DFT results

Experiment gives unstrained CaF2 (Fm-3m) a band gap of 12.1 eV (bulk). Within DFT-LDA, fluorite CaF2 (+1.5% uniaxial strain along [110], other dimensions held) is found to have a computed E_g of 6.83 eV.